Calculations on Ca2Pd4GaSn3 (space group No. 115) with DFT (r2SCAN) yield a Sn 5s orbital occupancy per atom of 1.5, a centre of gravity of the occupied Sn 5s states with respect to the Fermi energy of -7.68 eV, a Sn 5p orbital occupancy per atom of 3.0 and a centre of gravity of the occupied Sn 5p states with respect to the Fermi energy of -2.89 eV. With DFT (r2SCAN), we obtain for NiAuGa4 (space group No. 123) an ε′(633 nm) of -5.0 and an ε″(633 nm) of 15. Calculations on Y3PdPt2Sn3 (space group No. 189) with DFT (r2SCAN) yield a ΔH_f of -1.1 eV/atom. With DFT (r2SCAN), we obtain for Mg8NiAg2 (space group C2/m) an imaginary part of the interband dielectric function at 3 eV of 6.7 and an imaginary part of the interband dielectric function at 5 eV of 1.6. Calculations on Ce2RuAl (space group No. 185) with DFT (r2SCAN) yield a Ce 5d orbital occupancy per atom of 2.5, a centre of gravity of the occupied Ce 5d states with respect to the Fermi energy of -2.04 eV, a Ce 4f orbital occupancy per atom of 1.1, a centre of gravity of the occupied Ce 4f states with respect to the Fermi energy of -0.87 eV, a Ru 4d orbital occupancy per atom of 7.2 and a centre of gravity of the occupied Ru 4d states with respect to the Fermi energy of -2.48 eV. With r²SCAN+rVV10, we obtain for Ga2BiAs (space group No. 122) a mean Bader charge on gallium atoms of 0.52 e, a mean Bader charge on bismuth atoms of -0.31 e and a mean Bader charge on arsenic atoms of -0.72 e. With hybrid DFT (HSE06), we obtain for SrNbAsO6 (space group No. 149) a theoretical smallest valence-to-conduction band separation at the same k-point of 4.04 eV and a theoretical band gap including spin-orbit coupling of 4.01 eV. Calculations on Hf2Ni2Ag (space group P4/mbm) with DFT (r2SCAN) yield a Ni quadrupolar coupling constant C_Q (absolute value) of 23.0 MHz, a highest nuclear quadrupole resonance frequency of nickel of 11.6 MHz, a principal component of the electric field gradient at the silver site of 11.9 ×10²¹ V/m² and an EFG asymmetry parameter η at the Ag site of 0.00. With r²SCAN+rVV10, we obtain for KAmAsS4 (space group P21/m) an electron DOS effective mass of 2.0 m_0, an effective density of states at the conduction band edge at 300 K of 7.1e+19 cm^-3, an energy distance to the next-lowest conduction band with the same spin orientation of 0.07 eV, a hole DOS mass m_dh of 20 m_0, a valence band effective density of states N_v at 300 K of 2.3e+21 cm^-3 and an energy separation to the next valence band of the same spin of 0.04 eV. With DFT (r2SCAN), we obtain for TiVAl2 (space group No. 123) a mean atomic volume of 15 Å3/atom. With DFT (r2SCAN), we obtain for CsCl-type ThSe a mean Bader charge on thorium atoms of 1.27 e and a mean Bader charge on selenium atoms of -1.27 e. With r²SCAN+rVV10, we obtain for KHC4O4F2 (space group No. 57) a m_e*[010] of 1.6 m_0, an electron mass parallel to the a-axis of 2.0 m_0 and a m_e* along c of 2.0 m_0. With DFT (r2SCAN), we obtain for TaNb5Ru6 (space group No. 65) a Ta 5d orbital occupancy per atom of 3.7, a centre of gravity of the occupied Ta 5d states with respect to the Fermi energy of -3.70 eV, a Nb 4d orbital occupancy per atom of 4.1, a centre of gravity of the occupied Nb 4d states with respect to the Fermi energy of -3.01 eV, a Ru 4d orbital occupancy per atom of 7.3 and a centre of gravity of the occupied Ru 4d states with respect to the Fermi energy of -3.16 eV. With DFT (r2SCAN), we obtain for RbNdCr2O8 (space group P-3m1) a Cr–O nearest-neighbor distance of 1.59 Å, a Nd–O nearest-neighbor distance of 2.35 Å and a Rb–O nearest-neighbor distance of 3.05 Å. Calculations on Co2Cu (space group No. 164) with DFT (r2SCAN) yield a Co 3d PDOS at E_F (states/eV/Co atom) of 0.53 and a Cu 3d PDOS at E_F (states/eV/Cu atom) of 0.13. Calculations on Sr3Ir4Ge4 (space group No. 71) with DFT (r2SCAN) yield an Ir 5d orbital occupancy per atom of 8.3, a centre of gravity of the occupied Ir 5d states with respect to the Fermi energy of -2.58 eV, a Ge 4s orbital occupancy per atom of 1.5, a centre of gravity of the occupied Ge 4s states with respect to the Fermi energy of -9.12 eV, a Ge 4p orbital occupancy per atom of 3.0 and a centre of gravity of the occupied Ge 4p states with respect to the Fermi energy of -3.43 eV. With r²SCAN+rVV10, we obtain for Ba2Pd4AuBi3 (space group No. 115) a density of states at the Fermi level of 0.48 per eV per atom. With DFT (r2SCAN), we obtain for Y2ScZrP4 (space group No. 10) a stiffness matrix element C46 of 22.2 GPa. Calculations on Ba2ZnTcO6 (space group No. 225) with DFT (r2SCAN) yield an O 2p orbital occupancy per atom of 5.1 and a centre of gravity of the occupied O 2p states with respect to the Fermi energy of -3.63 eV. With hybrid DFT (HSE06), we obtain for Ba2CuAuP2 (space group No. 187) a theoretical band gap including spin-orbit coupling of 0.00 eV. With DFT (r2SCAN), we obtain for K4NaCu3F12 (space group Im-3m) a ΔH_f of -2.5 eV/atom. Calculations on C12H12NO2P (space group No. 4) with r²SCAN+rVV10 yield a shear modulus of 6.4 GPa, a tensile modulus of 16.3 GPa, a Poisson's ratio ν of 0.27, a ρ of 1.43 g/cm3, an inverse volume compressibility of 11.5 GPa and an elastic anisotropy (universal index) of 4.3. Calculations on PrMnGe (space group No. 129) with DFT (r2SCAN) yield a principal component of the electric field gradient at the manganese site of 0.10 ×10²¹ V/m², an EFG asymmetry parameter η at the Mn site of 0.00, a Mn quadrupolar coupling constant C_Q (absolute value) of 0.759 MHz, a highest nuclear quadrupole resonance frequency of manganese of 0.228 MHz, a principal component of the electric field gradient at the germanium site of 1.95 ×10²¹ V/m² and an EFG asymmetry parameter η at the Ge site of 0.00. With DFT (r2SCAN), we obtain for La2Rh2Cu (space group No. 15) a mean atomic volume of 21 Å3/atom.